DFT (r2SCAN) run on BaCu2Rh (R-3m, rhombohedral) finished: G = 23.8 GPa, Young's modulus of elasticity = 64.2 GPa, Poisson's ratio (μ) = 0.35, calculated density = 7.06 g/cm³, B = 67.0 GPa, A^U = 7.8
hybrid DFT (HSE06) run on AcCsMnSe3 (Cmcm, orthorhombic) finished: computed Eg (direct) = 3.09 eV, computed fundamental gap including spin–orbit effects = 3.06 eV
r²SCAN shifted to the HSE06 gap run on FeLa2N3 (Immm, orthorhombic) finished: computed energy difference ΔE (absorption onset minus band gap) = 0.35 eV, direct optical absorption onset E_onset at 10 μm⁻¹ = 1.54 eV, α_dir(589 nm) = 29 per μm, maximum theoretical PV efficiency for a 0.5-micrometer-thick absorber (direct absorption only) = 20.7 %
hybrid DFT (HSE06) run on CaCu2O4 (I41/amd, tetragonal) finished: computed band-gap energy = 2.65 eV